First-principles data

LuAg5 (C2/m) by HSE06 hybrid DFT → elastic Debye temperature 189.2 K
scandium oxide (Sc2O) (P-3m1) by DFT (PBEsol) → elastic Debye temperature 463.2 K
vanadium tungsten arsenide (VWAs2) (Pmc21) by r2SCAN meta-GGA → elastic Debye temperature 396.7 K
SiSeO (P31) by DFT (PBEsol) → elastic Debye temperature 334.9 K
chromium tantalum vanadium boride (CrTa4VB6) (P2/m) by DFT (PBEsol) → elastic Debye temperature 572.9 K
Rh2Pt7 intermetallic (Fmmm), at the lattice parameters of Co2Pt7 by DFT (PBEsol) → elastic Debye temperature 317.8 K
In3BAs4 (Cm) by DFT (PBEsol) → elastic Debye temperature 270.8 K
hafnium selenide (HfSe2) (Pnma) by optPBE-vdW → elastic Debye temperature 199.3 K
titanium zirconium carbide (TiZr2C2) (Immm) by r2SCAN meta-GGA → elastic Debye temperature 567.5 K
TiCoPtAl intermetallic (F-43m) by r2SCAN+rVV10 → elastic Debye temperature 424.3 K
silver indium bismuth iodide (Ag2InBiI6) (R3) by r2SCAN meta-GGA → elastic Debye temperature 86.09 K
Sr4HgPb2 intermetallic (R-3m) by r2SCAN meta-GGA → elastic Debye temperature 177.9 K
FeNi5Al intermetallic (P4/mmm) by PET-OMat-S (machine-learned potential) (remark: not the ground state) → elastic Debye temperature 421.7 K
Y4SnSbS2 (P2/m) by DFT (PBEsol) → elastic Debye temperature 302.9 K
In3AlNP3 (Amm2) by GFN1-xTB (tight binding) → elastic Debye temperature 263.9 K
Pd4NiCuSn2 (Pmmm) by HSE06 hybrid DFT → elastic Debye temperature 300.7 K
InAl3N2As2 (Cm) by MACE-MPA-0 (machine-learned potential) (remark: doubtful: it relaxed to a cell whose proportions differ from the given one's by over 8%) → elastic Debye temperature 337.8 K
UIrSb (F-43m) by BEEF-vdW → elastic Debye temperature 198.0 K
NbGa (Pnma) by HSE06 hybrid DFT → elastic Debye temperature 449.2 K
niobium phosphide (NbP) (Pnma) by DFT (PBEsol) → elastic Debye temperature 536.7 K
SrSiF (R-3m) by HSE06 hybrid DFT → elastic Debye temperature 405.7 K
Ru7Co intermetallic (Fm-3m) by HSE03 (remark: doubtful) → elastic Debye temperature 598.4 K
TiNiAl6 (C2) by MEAM (force field) → elastic Debye temperature 462.0 K
Sr5Bi2OS (P4/mmm) by DFT (PBEsol) → elastic Debye temperature 238.7 K
magnesium hafnium niobium carbide (MgHfNbC) (P2/m) by HSE06 hybrid DFT → elastic Debye temperature 371.1 K
GeTe (P63/mmc) by DFT (PBEsol) → elastic Debye temperature 235.8 K [lab value: GeTe (R3m): Debye temperature 166 K (calorimetric, from liquid-helium-range heat capacity)]
barium zirconium selenide (BaZrSe3) (I4/mcm) by r2SCAN meta-GGA (remark: doubtful: two programs disagree under PBEsol) → elastic Debye temperature 248.1 K
Ta6O (C2/m) by r2SCAN meta-GGA → elastic Debye temperature 328.1 K
C4H4I2HgN2 (C2/c) by rVV10 → elastic Debye temperature 126.2 K
mercury zinc selenide (HgZn6Se7) (R3m) by HSE06 hybrid DFT → elastic Debye temperature 249.5 K
yttrium scandium gallium oxide (Y3ScGa4O12) (Pm), at the lattice parameters of Y3ScAl4O12 by DFT (PBEsol) → elastic Debye temperature 616.2 K
Pd3Ag2Cu2 intermetallic (C2/m) by DFT (PBEsol) → elastic Debye temperature 291.1 K